First-principles data

Formula	Case	Method	TS bond length of the new Sb-As bond [Å]	TS bond length of the new C-Al bond [Å]	TS bond length of the scissile Sb-C bond [Å]
bare AlAs (110) surface	reaction Sb(CH3)3(g) → Sb(CH3)2* + CH3* (dissociative adsorption; Sb(CH3)2 goes to the As atom and CH3 to the Al atom) at two bonded surface atoms (bare Al and bare As), lateral cell size 1.36 nm²	r2SCAN+rVV10	3.07	2.04	2.81